AgNiCo3O8 (C2/m) by r2SCAN+U → mean Bader charge on silver atoms 1.04 e, mean Bader charge on nickel atoms 1.46 e, mean Bader charge on cobalt atoms 1.61 e, mean Bader charge on oxygen atoms -0.92 e
MoPO4 (Cmcm) by r2SCAN+U shifted to the HSE06 gap → refractive index na at 589 nm 1.88, n (E ∥ b, λ = 589 nm) 1.92, refractive index along the c axis at 589 nm 1.96
Sc₆Mg₅In (Cmmm) by DFT-r2SCAN → bare plasma frequency ωpl 2.91 eV, rms electron group velocity at EF 2.93 ×10⁵ m/s, interconnect figure of merit ρλ 19.2 ×10⁻¹⁶ Ω m², minimum plasma frequency 2.52 eV, maximum Drude plasma frequency 3.23 eV, product of resistivity and electron mean free path along the most favourable axis 15.7 ×10⁻¹⁶ Ω m²
HoB₆ (Pm3̄m) by DFT-r2SCAN → occupation n_5d per Ho atom 1.6, EF-referenced center of mass of the occupied Ho 5d partial DOS -4.80 eV, occupation n_2p per B atom 2.5, EF-referenced center of mass of the occupied B 2p partial DOS -6.34 eV
Ca2BiMnO6 (C2/m) by r2SCAN+U → shortest Mn–O bond length 1.92 Å, shortest Bi–O bond length 2.06 Å, shortest Ca–O bond length 2.31 Å
TaCr2 (P63/mmc) by DFT-r2SCAN → ⟨V_Bader⟩(Ta) 15.3 Å^3, ⟨V_Bader⟩(Cr) 12.9 Å^3
K₃PmAc₂S₆ (C2/m) by r2SCAN+rVV10 shifted to the HSE06 gap → principal refractive index at 589 nm (axis inclined 34° to c) 2.11, n (E ∥ b, λ = 589 nm) 2.23, RI at 589 nm (vibration direction 49° from a) 2.24
La2OSe2 (Pnma) by r2SCAN+rVV10 → occupation n_4p per Se atom 4.6, normalized first moment of the occupied Se 4p projected density of states about the VBM -1.51 eV
BaH₂S₈ (P1̄) by r2SCAN+rVV10 → hole density-of-states effective mass 2.4 m₀, valence-band effective DOS at 300 K 9.6e+19 per cm³, energy separation between the two highest valence bands 0.14 eV
Cd2MnSe3 (Cc) by r2SCAN+rVV10 → electron density-of-states effective mass 0.18 m₀, effective conduction band density of states (300 K) 1.9e+18 per cm³, separation between the lowest conduction band and the next one of the same spin 1.24 eV, effective mass (holes) 1.5 m₀, hole density-of-states effective mass 2.9 m₀, valence-band effective DOS at 300 K 1.3e+20 per cm³
SrAg₂FeF₈ (P2/m) by r2SCAN+U → effective electron mass in the b direction 1.7 m₀, effective mass of electrons in the [101] direction 7.9 m₀
C₈H₅MnO₃ (P2₁/c) by r2SCAN+rVV10 shifted to the HSE06 gap → static refractive index n(0) 1.83, optical dielectric constant 3.34, refractive index at a wavelength of 589 nm 1.87, Δn (long-wavelength limit) 0.039, birefringence at a wavelength of 589 nm 0.048, Abbe no. 28